[r2SCAN] Ag1 K2 (P6/mmm): formation energy = 0.22 eV/atom
[PET-MAD-S 1.6 (machine-learned potential)] Pb3 Se2 Te2 Zn1 (R3m): formation energy = -0.51 eV/atom
[TPSS] Ag1 Ga2 La1 Mg1 (I-4m2): formation energy = -0.46 eV/atom
[PET-OMAD-S (machine-learned potential)] Al1 As1 In4 Sb4 (R3m): formation energy = -0.10 eV/atom
[PBEsol] Mn1 Pd6 V1 (P4/mmm): formation energy = -0.25 eV/atom
[PET-MAD-S 1.6 (machine-learned potential)] K1 P1 Zn1 (P-6m2): formation energy = -0.61 eV/atom
[MACE-MPA-0 (machine-learned potential)] As2 Ba1 Hf1 O8 (C2/m): formation energy = -2.39 eV/atom
[AM05] Al3 Ir3 Ti2 (R-3m) (remark: doubtful: it includes the strain energy of another functional's geometry): formation energy = -0.66 eV/atom
[r2SCAN] ordered In2S0.5Te2.5 (C2/m): formation energy = -0.37 eV/atom
[WC] Ca1 La1 O1 P1 (R-3m) (remark: doubtful: it includes the strain energy of another functional's geometry): formation energy = -2.18 eV/atom
[PET-OMAD-S+D3(BJ) (machine-learned potential)] Cd2 Mg3 S2 Te3 (Cm): formation energy = -0.76 eV/atom
[SevenNet-0 (machine-learned potential)] Be2 Hg1 S1 Te4 Zn2 (P1): formation energy = -0.40 eV/atom
[MACE-MPA-0 (machine-learned potential)] C1 Cd2 Ti6 (Fm-3m): formation energy = -0.22 eV/atom
[PBEsol] Al2 Mn2 Y1 (I4/mmm) (remark: not the ground state): formation energy = -0.08 eV/atom
[r2SCAN] Mn3Co4Pt (P-4m2) (remark: doubtful): formation energy = -0.13 eV/atom
[r2SCAN] Ag2 Au4 Li3 (C2/m) (remark: doubtful: it includes the strain energy of another functional's geometry): formation energy = -0.34 eV/atom
[N12] Pb1 S3 Se2 Zn4 (C2/m) (remark: doubtful: it includes the strain energy of another functional's geometry): formation energy = -0.39 eV/atom
[HSE06] Al2 Hg1 O4 (P-42m) (remark: doubtful: it includes the strain energy of another functional's geometry): formation energy = -2.22 eV/atom
[vdW-DF2] Pb3Ge12Si (R3m) (remark: doubtful: it includes the strain energy of another functional's geometry): formation energy = 0.24 eV/atom
[MS1] ScFe2Ga4 (I4/mmm) (remark: doubtful: it includes the strain energy of another functional's geometry): formation energy = -0.36 eV/atom
[r2SCAN] Ag3 Au3 In5 Pd1 (P3m1): formation energy = -0.09 eV/atom
[PET-OMAD-S (machine-learned potential)] S1 Se7 Sn2 Ta2 (P3m1) (remark: doubtful: it includes the strain energy of another functional's geometry): formation energy = -0.55 eV/atom
[HSE06] Fe3B (I-42m) (remark: doubtful: it includes the strain energy of another functional's geometry): formation energy = 0.02 eV/atom
[r2SCAN] Au2 Cd3 Y3 (P-62m): formation energy = -0.66 eV/atom
[PET-OMat-S (machine-learned potential)] Co1 Fe2 Ni2 Pt1 (P4mm): formation energy = -0.04 eV/atom
[PBEsol] Ca1 Ge2 Pd1 Pt1 (I-4m2): formation energy = -0.76 eV/atom
[revTPSS] Cd1 Cs4 Sn2 Zn1 (C2/m) (remark: doubtful: it includes the strain energy of another functional's geometry): formation energy = -0.17 eV/atom
[r²SCAN+rVV10] Se8 Sn1 Ti2 Zr1 (P2) (remark: doubtful: it includes the strain energy of another functional's geometry): formation energy = -1.10 eV/atom
[r²SCAN+rVV10] Al1 N4 Ti4 (I4/m): formation energy = -1.64 eV/atom
[HSE06] Cd2 In1 Rh3 (P4/mmm): formation energy = -0.40 eV/atom
[SevenNet-0 (machine-learned potential)] Ga1 In1 N1 Sb1 (P3m1) (remark: doubtful: it relaxed to a cell whose proportions differ from the given one's by over 8%): formation energy = 0.09 eV/atom
[PBEsol] SrCo3O4 (Cmmm): formation energy = -1.23 eV/atom